First-principles data

Q: What does r2SCAN+rVV10 give for a Si atom (bonded to 2 H and 2 N) of intact adsorbed SiH2(NEt2)2 on amorphous SiO2 after drying, with 1.4 free OH/nm² and exposed, strained Si centers (adsorbed at a surface density of 0.69 × 10¹⁴ per cm²) (remark: one small patch, and a learned potential made the glass; the surface is metastable, as it has a lower form; at best metastable, as a reacted form is lower)?
A: The shortest Si-H bond distance is 1.47 Å, the longest Si–H bond is 1.48 Å, the shortest Si-N bond distance is 1.70 Å, the longest Si–N bond is 1.86 Å and the height above the topmost non-hydrogen atom of the adsorbate-free surface is 0.1 Å.